* In2AlSb3 in P3m1, (11-20) surface plane, d_slab = 6.8 Å: PBEsol mean nearest-neighbour (NN) spacing 2.745 Å, slab thickness between the outermost nuclei 5.204 Å, minimum distance between any two atoms 2.648 Å
* Li3TlTe2Se in P4/mmm: PBEsol average DOS within approximately ±0.4 eV of the Fermi level 0.330 states/eV per atom
* NaFeO2 in R-3m, (11-20) surface, 4.3 Å film: WC net spin moment 0.75 μB/atom
* CdZnTe2 in R3m: HSE06@PBE calculated largest energy gap near the Fermi level 1.322 eV, calculated energy of the lowest unoccupied state relative to the highest occupied state 1.322 eV
* Ga2SeS in P-3m1, sheet, 2 layers: GLLB-SC calculated band gap 2.89 eV
* CrB-type CaSi in Cmcm, (001) surface plane, d_slab = 3.9 Å: r2SCAN average DOS within approximately ±0.2 eV of the Fermi level 1.150 states/eV per atom
* Tl3Br2I in P-6m2, (11-20) surface plane, d_slab = 4.5 Å: PET-MAD-S 1.6 (machine-learned potential) surface energy per unit area 0.11 J/m^2
* Hf2Zr2C3N in R-3m, neutral vacancy on the N sublattice, 32-site supercell, all Δμ = 0 relative to the elemental phases: PBEsol ΔEf 3.50 eV